| formula | case | theory | remark | mean Cl-Hf ICOHP for added Cl bonded to 1 Hf [eV] | mean chlorine–hafnium bond order (ICOBI) for added chlorine bound to 1 Hf |
|---|---|---|---|---|---|
| hydroxylated monoclinic HfO2(-111), with 2.3 terminal OH and 2.3 bridging OH per nm², after adsorbing 1.5 HCl per nm² | 1.31 nm² cell | r²SCAN+rVV10 | from a provisional projection | -3.91 | 0.61 |